1. gas-phase reaction HfCp2Cl2 + cyclo[OSiH2OSiH2] → Hf(OSiH2OSiH2Cl)Cp2Cl, second reactant: a molecular model of a siloxane ring of two Si; surface modeled: silica: PW6B95-D3(BJ)//ωB97X-D3(BJ) (remark: not checked against measurements) enthalpy of reaction at 298 K -116.3 kJ mol⁻¹
2. gas-phase reaction cyclo[C(CH(CH3)2)CH2CH2CH(CH3)CH2CH] → cyclo[C(C(CH2)(CH3))CH2CH2CH(CH3)CH2CH] + H2: rev-vdW-DF2//PBE0-D3(BJ) (remark: not checked against measurements) reaction enthalpy at 298 K 94.0 kJ mol⁻¹